{"compound": "polar orthorhombic (Pca21) HfO2 with Sr on 3.12% of the cation sites and compensating vacancies on 1.56% of the O sites", "system": "(111) film at +2% biaxial strain, one quasi-random Hf31SrO63 cell", "method": "DFT (LDA)", "remark": "not checked against measurements", "calculated energy gap (counting any defect levels) [eV]": 3.66}
{"compound": "gas-phase reaction CH3NHCN → CH2NCN + H2", "method": "transition-state theory on ωB97M(2)//PBE0-D3(BJ) with Lindemann falloff", "remark": "the same calculation in ωB97M-V missed its lab check on main-group rates", "log10 k (s⁻¹) at 300 °C in 100 Pa N2": -23.9}
{"compound": "an O vacancy with added 2 H near the interface of amorphous Al2O3 on amorphous InGaZnO4", "system": "0.2 Å into the amorphous InGaZnO4 from interface 1", "method": "HISS", "remark": "one site in one model; a lower structure may be missing; the passivant doesn't stay bonded at the defect; an unsure charge correction; its depth differs with its charge; not checked against measurements", "E_reaction (passivation, H2 reservoir) at EF = E_midgap of amorphous InGaZnO4, negative for exothermic [eV]": -3.38}
{"compound": "a-In–Ga–Zn–O with cation ratio In:Ga:Zn = 3:1:2", "system": "In atom (bonded to 5 O; 2.86 Å from the defect) at an O vacancy holding two H (charge +2; as one H on metal and a hydroxyl; the missing O was bonded to 2 In, 1 Ga and 1 Zn; nearest metals In at 2.0 Å, In at 2.2 Å, Ga at 2.2 Å, Zn at 2.9 Å and Ga at 3.4 Å)", "method": "HSE06 on r²SCAN geometries", "remark": "such values missed their lab check, which had only other elements; a learned potential made the glass", "indium-115 quadrupolar coupling C_Q [MHz]": -196}
{"compound": "AlN(0001), with NH2 on three in four of the top Al atoms and NH3 on the rest", "system": "dichlorobis(cyclopentadienyl)hafnium adsorbed, 1.00 nm² cell", "method": "HSE06-D3(BJ)//r²SCAN+rVV10", "remark": "not checked against measurements; the polar slab has an unscreened field", "energy change on adsorption of the intact molecule (negative if bound) [eV]": -0.82}
{"compound": "F on O's site in amorphous In-Ga-Zn oxide (In:Ga:Zn = 1:2:1)", "system": "at an O site originally bonded to Ga at 1.86 Å, In at 2.06 Å, In at 2.16 Å", "method": "HSE06 (relaxed in HSE06)", "remark": "a learned potential made the glass; not checked against measurements; one site in one model; may include the glass's own relaxation; the ion has left its site, so it's more like an interstitial near a neutral vacancy", "Ec − ε(+1/-1) [eV]": -0.20}
{"compound": "orthorhombic germanium(II) selenide", "system": "point defect Sb_Ge", "method": "DD-RSH-CAM", "remark": "this method missed its lab check", "ε(+1/-1) − Ev [eV]": 1.07, "Ec − ε(+1/-1) [eV]": 0.23}
{"compound": "ScAl7N8", "space_group": "Cm", "system": "interstitial Cl, an ordered alloy", "method": "G0W0@r²SCAN + r²SCAN relaxation energies", "remark": "a lower state may be missing; not converged with the cell's size; a charge may not be stable; the host's gap may be too narrow; the guest may have taken a host atom's site; not checked against measurements", "ε(+2/+1) − Ev [eV]": 1.68}
{"compound": "first transition state in the aqueous cleavage of the Ga-N bond of Ga(OH)2(H2O)-NHGa(OH)2(H2O) (a cluster model of GaN) by H2O2 (keeping its O-O bond)", "system": "3 further explicit waters, etchant at 1 mol/L, a path on which the metal first binds the new group; at this point: Ga-O forms and H transfer", "method": "B3LYP-D4/C-PCM", "Ga–N(leaving group) distance [Å]": 1.994, "magnitude of the imaginary frequency ν‡ [cm^-1]": 559, "Ga-O distance (forming bond) [Å]": 2.162, "entering group–reaction centre–leaving group angle [deg]": 85}
{"compound": "a-In–Ga–Zn–O with cation ratio In:Ga:Zn = 2:1:2", "system": "12 O atoms (those within 4 Å of the defect) at an O vacancy (charge 0; the missing O was bonded to 2 In and 2 Zn; nearest metals Zn at 1.8 Å, In at 1.9 Å, Zn at 2.2 Å, In at 2.5 Å and In at 2.9 Å)", "method": "DFT-r2SCAN", "remark": "not checked against measurements; a learned potential made the glass; it may ionize in a larger cell", "average O 1s XPS binding-energy shift (initial-state approximation, referenced to the same atoms without the defect) [eV]": 0.11}
{"compound": "W(110) with 8.0 F per nm² on its terrace", "system": "etch step *WF3 + *F → WF4(g) (the W is an adatom, and takes F from the terrace), 1.13 nm² cell", "method": "transition-state theory on r²SCAN+rVV10", "remark": "not checked against measurements; a higher saddle may lie on the way; the products lie above the transition state", "log10(k/s⁻¹) for barrier crossing at 25 °C": -4.1, "log10(k/s⁻¹) for barrier crossing at 250 °C": 3.2, "log10(k/s⁻¹) for barrier crossing at 600 °C": 7.0}
{"compound": "gas-phase ion-pair formation e⁻ + Pd(allyl)F → Pd(allyl)⁺ + F⁻ + e⁻", "method": "CCSD(T)//ωB97X-D3(BJ)", "remark": "not checked against measurements", "minimum energy thermochemically required for the reaction at 0 K [eV]": 7.53}